With r2SCAN, we obtain for cubic Ta<sub>3</sub>Cu (space group Pm-3n) a mass per unit volume of 15.19 g/cc, an atomization energy per atom of 6.83 eV per atom and an electronic density of states at the Fermi level N(E<sub>F</sub>) of 1.264 per eV per atom.
With r2SCAN+rVV10, we obtain for the (110) surface plane of cubic Au<sub>2</sub>AgPb (space group Fm-3m) a WF of 4.58 eV.
Calculations on the (11-20) surface plane of hexagonal LiCaAs (space group P-62m) with r2SCAN (remark: may be polar) yield an E<sub>surf</sub> of 0.96 J/m2.
Calculations on rhombohedral TiMo<sub>6</sub>Co (space group R-3m) (double counting: fixed, kelvin: 600) with PBEsol+DMFT at 600 K with a fixed double counting, paramagnetic yield a DMFT gap in the paramagnetic phase of 0.0 eV, a DFT+DMFT mass enhancement factor of 1.70, a Sommerfeld parameter γ per f.u. in dynamical mean-field theory (DMFT) of 29.6 mJ/(mol K²), a largest persistent on-site moment along one axis in the paramagnetic DMFT solution of 0.80 μB and a max. local √⟨m_z²⟩ (DMFT) of 1.76 μB.
With r2SCAN+U, we obtain for ZnMnO2 (space group Cm) a maximum local magnetic moment of 4.02 μB, a saturation magnetization of 0.00 T and an energy of the lowest non-ferromagnetic order relative to the ferromagnetic state of -88.6 meV per magnetic atom.
Calculations on orthorhombic MoMn<sub>2</sub>GeC (space group Cmcm) with r2SCAN yield a rigidity modulus of 75 GPa and a modulus of elasticity in tension of 194 GPa.
Calculations on Bi2SbTe5 (space group P-3m1) with r2SCAN+rVV10 yield a mass per unit volume of 7.15 g/cc, a decomposition energy (negative if stable) of 5 meV per atom and an atomization energy per atom of 2.76 eV per atom.
Calculations on tetragonal TaGaC (space group P4/nmm) with r2SCAN yield a formation energy from the elements of -0.15 eV per atom.
Calculations on orthorhombic Th<sub>2</sub>BeSi<sub>3</sub> (space group Fmmm) with r2SCAN yield a formation energy from the elements of -0.65 eV per atom.
With r2SCAN+rVV10, we obtain for monoclinic CoSiTe<sub>4</sub> (space group C2/c) a formation energy from the elements of -0.09 eV per atom.
With r2SCAN, we obtain for Ba3La2Sb4 (space group P-1) a volume of 38.3 A^3/atom.
With r2SCAN, we obtain for rutile-type zirconia (space group P4<sub>2</sub>/mnm) a bulk elastic modulus of 213 GPa. In experiments on ZrO2 (ZrO2 type, 7-coordinated, P21/c), the bulk modulus is 210 GPa.
With HSE06, we obtain for cubic Ac<sub>2</sub>Ni<sub>3</sub>O<sub>9</sub> (space group I23) a calculated E<sub>g</sub> (direct) of 2.39 eV, a mass per unit volume of 7.42 g/cc and a decomposition energy (negative if stable) of 150 meV per atom.
Calculations on trigonal Mn<sub>2</sub>IrO<sub>6</sub> (space group P-31m) with r2SCAN+U yield a maximum local magnetic moment of 2.64 μB, a saturation magnetization of 0.68 T, a magnitude of the spin polarisation of the Fermi-level density of states of 100 % and an energy of the lowest non-ferromagnetic order relative to the ferromagnetic state of 5 meV per magnetic atom.
With r2SCAN, we obtain for Sc3Ge (space group P21/m) a volume of 21.5 A^3/atom.
Calculations on cubic LaCu<sub>6</sub>Ta<sub>4</sub>Tc<sub>4</sub>O<sub>24</sub> (space group P23) with r2SCAN+U yield a calculated E<sub>g</sub> of 0.23 eV.
With r2SCAN+rVV10, we obtain for monoclinic HgGe<sub>2</sub>Bi<sub>2</sub> (space group Pm) a mass per unit volume of 8.71 g/cc, a decomposition energy (negative if stable) of 41 meV per atom, an atomization energy per atom of 2.75 eV per atom and an electronic density of states at the Fermi level N(E<sub>F</sub>) of 0.12 per eV per atom.
With r2SCAN, we obtain for cubic V<sub>6</sub>NiSn (space group Pm-3) a volume of 13.8 A^3/atom.
Calculations on the (210) surface of Ti3Mn3Sn2 (space group Pn-3m) with r2SCAN yield an E<sub>surf</sub> of 1.49 J/m2.
With r2SCAN, we obtain for monoclinic FeCo<sub>5</sub>Al<sub>6</sub>As<sub>2</sub> (space group Cm) a magnetic moment of 0.00 Bohr magnetons per atom.
Calculations on monoclinic KNaBaMgI<sub>6</sub> (space group Cc) with diffusion Monte Carlo on cohesion (with LDA's fixed nodes) yield a diffusion Monte Carlo cohesive energy of 2.98 eV per atom.
With r2SCAN, we obtain for monoclinic ZnGa<sub>2</sub>TiO<sub>6</sub> (space group Cm) a mass per unit volume of 5.42 g/cc, a decomposition energy (negative if stable) of 40 meV per atom and an atomization energy per atom of 5.25 eV per atom.
With PBEsol, we obtain for CuAuGa2Al2 (space group P4mm) (compare: mixture) an electronic band gap from the PBE functional revised for solids (PBEsol) of 0.00 eV.
With r2SCAN, we obtain for tetragonal SrRu<sub>2</sub>Te<sub>5</sub> (space group I4/mcm) a formation energy from the elements of -0.44 eV per atom.
Calculations on Ti3H2Se3 (space group P-62m) with r2SCAN yield a magnetic moment of 0.20 Bohr magnetons per atom.
With r2SCAN, we obtain for tetragonal RuNb<sub>3</sub>O<sub>10</sub> (space group I4/mmm) a maximum local magnetic moment of 1.03 μB, a saturation magnetization of 0.00 T and an energy of the lowest non-ferromagnetic order relative to the ferromagnetic state of -27 meV per magnetic atom.
With HSE06, we obtain for monoclinic TlCaF<sub>5</sub> (space group C2/c) a calculated E<sub>g</sub> of 5.18 eV.
With r2SCAN+U, we obtain for AlRuVO5 (space group P2/c) a mass per unit volume of 5.60 g/cc and a decomposition energy (negative if stable) of 44 meV per atom.
With r2SCAN+U, we obtain for tetragonal Cu<sub>7</sub>Co<sub>17</sub>O<sub>32</sub> (space group P-4m2) a magnetic moment of 0.00 Bohr magnetons per atom.
With r2SCAN, we obtain for triclinic Sr<sub>4</sub>SnO<sub>5</sub> (space group P-1) a mass per unit volume of 5.24 g/cc, a decomposition energy (negative if stable) of 72 meV per atom and an atomization energy per atom of 5.10 eV per atom.
With HSE06, we obtain for RbTlI2Br2 (space group Pnma) a calculated E<sub>g</sub> (direct) of 2.58 eV, a mass per unit volume of 3.90 g/cc and a decomposition energy (negative if stable) of 21 meV per atom.
Calculations on Ti4B2N (space group C2/m) with r2SCAN yield a calculated E<sub>g</sub> of 0.00 eV.